transition-state theory on r²SCAN+rVV10 (no better than guessing on published processes) gives the initial uptake of MoCl5 after the inhibitor butylphosphonic acid (100 Pa; a layer with a one-molecule gap in each cell wherever it stays) on pristine Mo(110) compared to a-Ta$_{2}$O$_{5}$ with a surface OH density of 4.7 per nm² (10 Pa precursor partial pressure) (remark: this method missed its lab check on sticking probabilities; first steps on ideal surfaces, not a film's selectivity; one patch of a glass that a learned potential made; the slab has a lower form; this approach missed its lab check on selectivity; uptake on Ta2O5 is rough) a log10 of the uptake rate on Mo(110) over that on Ta2O5 (250 °C) of 0.1.